Computed values

At the r²SCAN+rVV10 level, amorphous Si oxynitride with 16% N (remark: a learned potential made the glass; the cells have voids) shows a harmonic heat capacity (100 K) of 0.236 J/(g K), a harmonic heat capacity (150 K) of 0.387 J/(g K), a harmonic heat capacity (200 K) of 0.517 J/(g K), a harmonic heat capacity (250 K) of 0.629 J/(g K), a harmonic heat capacity (300 K) of 0.723 J/(g K) and a harmonic heat capacity (400 K) of 0.868 J/(g K).

According to r²SCAN+rVV10, amorphous Ge5Te52S43 (remark: a learned potential made the glass) has a harmonic heat capacity (100 K) of 0.206 J/(g K), a harmonic heat capacity (150 K) of 0.242 J/(g K), a harmonic heat capacity (200 K) of 0.261 J/(g K), a harmonic heat capacity (250 K) of 0.272 J/(g K), a harmonic heat capacity (300 K) of 0.279 J/(g K) and a harmonic heat capacity (400 K) of 0.287 J/(g K).

According to r²SCAN+rVV10, melt-quenched amorphous C:H (27 at.% H, mass density 2.521 g cm⁻³) (remark: a learned potential made the glass; the glass is under strong stress) has a harmonic heat capacity (500 K) of 1.42 J/(g K) and a harmonic heat capacity (600 K) of 1.65 J/(g K).

According to r²SCAN+rVV10, melt-quenched amorphous As–Sb–Se (42 at.% As, 6 at.% Sb and 52 at.% Se) (remark: a learned potential made the glass) has a harmonic heat capacity (100 K) of 0.220 J/(g K), a harmonic heat capacity (150 K) of 0.261 J/(g K), a harmonic heat capacity (200 K) of 0.281 J/(g K), a harmonic heat capacity (250 K) of 0.291 J/(g K), a harmonic heat capacity (300 K) of 0.297 J/(g K) and a harmonic heat capacity (400 K) of 0.304 J/(g K).

According to r²SCAN+rVV10, melt-quenched amorphous HfTaOx (Hf:Ta = 79:21) (remark: a learned potential made the glass) has a harmonic heat capacity (500 K) of 0.324 J/(g K) and a harmonic heat capacity (600 K) of 0.335 J/(g K).

At the r²SCAN+rVV10 level, melt-quenched amorphous Ge–Te–Se (47 at.% Ge, 22 at.% Te and 31 at.% Se) (remark: a learned potential made the glass) shows a harmonic heat capacity (500 K) of 0.283 J/(g K) and a harmonic heat capacity (600 K) of 0.285 J/(g K).

According to r²SCAN, melt-quenched amorphous Ni–Mo–N (62 at.% Ni, 15 at.% Mo and 23 at.% N) (remark: a learned potential made the glass) has a harmonic heat capacity (500 K) of 0.433 J/(g K) and a harmonic heat capacity (600 K) of 0.442 J/(g K).

According to r²SCAN, amorphous Ti56Ni32Fe12 (remark: a learned potential made the glass) has a harmonic heat capacity (100 K) of 0.276 J/(g K), a harmonic heat capacity (150 K) of 0.364 J/(g K), a harmonic heat capacity (200 K) of 0.407 J/(g K), a harmonic heat capacity (250 K) of 0.430 J/(g K), a harmonic heat capacity (300 K) of 0.444 J/(g K) and a harmonic heat capacity (400 K) of 0.458 J/(g K).

At the r²SCAN+rVV10 level, amorphous Si71B24P5 oxide (remark: a learned potential made the glass; the cells have voids) shows a harmonic heat capacity (100 K) of 0.276 J/(g K), a harmonic heat capacity (150 K) of 0.424 J/(g K), a harmonic heat capacity (200 K) of 0.551 J/(g K), a harmonic heat capacity (250 K) of 0.661 J/(g K), a harmonic heat capacity (300 K) of 0.756 J/(g K) and a harmonic heat capacity (400 K) of 0.905 J/(g K).

At the r²SCAN+rVV10 level, melt-quenched amorphous Si0.5La0.33B0.17Ox (remark: a learned potential made the glass) shows a harmonic heat capacity (500 K) of 0.624 J/(g K) and a harmonic heat capacity (600 K) of 0.658 J/(g K).

At the r²SCAN level, a-Fe–P (81 at.% Fe and 19 at.% P) (remark: a learned potential made the glass) shows a harmonic heat capacity (100 K) of 0.250 J/(g K), a harmonic heat capacity (150 K) of 0.344 J/(g K), a harmonic heat capacity (200 K) of 0.396 J/(g K), a harmonic heat capacity (250 K) of 0.425 J/(g K), a harmonic heat capacity (300 K) of 0.442 J/(g K) and a harmonic heat capacity (400 K) of 0.461 J/(g K).

According to r²SCAN+rVV10, melt-quenched amorphous Zr0.75Al0.15Ta0.1Ox (remark: a learned potential made the glass) has a harmonic heat capacity (100 K) of 0.169 J/(g K), a harmonic heat capacity (150 K) of 0.268 J/(g K), a harmonic heat capacity (200 K) of 0.347 J/(g K), a harmonic heat capacity (250 K) of 0.406 J/(g K), a harmonic heat capacity (300 K) of 0.450 J/(g K) and a harmonic heat capacity (400 K) of 0.505 J/(g K).